Computed values

hybrid DFT (HSE06) run on rutile titania, Ru atom occupying a Ti lattice site, charge 0, spin 1, about D2h symmetry, nucleus: Ru with 6 O at 1.94 to 2.00 Å, part of the defect and with the most spin (remark: not checked against measurements) finished: ¹⁰¹Ru quadrupole coupling constant CQ = 157 MHz, EFG asymmetry parameter η = 0.34